CrSnO2 [P63/mmc], spins up-down-up-down; HSE06; calculated band gap 0.00 eV
tetragonal lithium gallium telluride [I4/mcm]; vdW-DF-cx; calculated band gap 0.00 eV [lab value: LiGaTe2 (chalcopyrite, I-42d): band gap 2.31 eV]
tetragonal cobalt platinum nickel nitride (Co2PtNiN) [P4/mmm], 10 GPa; HSE06; calculated band gap 0.00 eV
rhombohedral scandium indium aluminum nitride (Sc2In2AlN5) [R3m], R3m site ordering, fraction of unlike pairs = 25%; HSE06; calculated band gap 2.95 eV